Calculated properties

gaseous Si(OMe)4, name: tetramethoxysilane; binary-encounter-Bethe (BEB) theory on Hartree-Fock orbitals with an ωB97M-V threshold (remark: not checked against measurements); total electron-impact ionization cross section at 12 eV: 0.266 Å²; total electron-impact ionization cross section at 15 eV: 1.47 Å²; total electron-impact ionization cross section at 20 eV: 4.82 Å²; total electron-impact ionization cross section at 30 eV: 11.1 Å²; total electron-impact ionization cross section at 50 eV: 17.0 Å²; total electron-impact ionization cross section at 70 eV: 18.9 Å²